Computed values

DFT-HSE06 predicts that a substitutional Ga impurity at the W site (GaW) in a sheet of WSeTe (6.25% Ga) (remark: doubtful) has a work function φ of 4.87 eV.
DFT-r2SCAN gives a slab cut parallel to the (112̄0) plane of La₃ZnN (about 11 Å thick (on the ordered crystal's own axes)) a work function φ of 2.17 eV.
DFT-PBEsol predicts that the Nb₂Fe (100) surface (space group No. 139) (7.8 Å film) has a work function φ of 4.00 eV.
MVS predicts that the AuSb (112̄0) surface (space group No. 166) (8.2 Å film) has a work function φ of 4.66 eV.
DFT-HSE06 gives the RuNi₃Cu₂ (112̄0) surface (space group No. 156) (3.8 Å film) (remark: doubtful) a work function φ of 4.16 eV.
DFT-HSE06 predicts that a slab cut parallel to the (101) plane of MoSi₂ (about 12 Å thick, with Al for the outermost Si) has a work function φ of 4.40 eV.
DFT-HSE06 gives the CuFeSb (100) surface (space group No. 129) (7.7 Å film) a work function φ of 4.42 eV.
DFT-r2SCAN predicts that the (010) surface of Sc2CoSi2 (space group C2/m) (3.9 Å film) has a work function φ of 3.85 eV.
DFT-r2SCAN gives the Co₅CuGa₄ (101) surface (space group No. 123) (11.1 Å film) (remark: doubtful) a work function φ of 4.15 eV.
DFT-PBEsol gives a (010) film of NbW (about 11 Å thick ({100} on the underlying cubic axes), with Mo for the outermost W) a work function φ of 4.00 eV.
DFT-r2SCAN gives the (010) surface of Ca2AuGa (space group Amm2) (8.2 Å film) a work function φ of 3.06 eV.
DFT-HSE06 predicts that a (001) film of Mg4PdBi (about 10 Å thick (on the ordered crystal's own axes), with Zn for the outermost Mg) has a work function φ of 3.86 eV.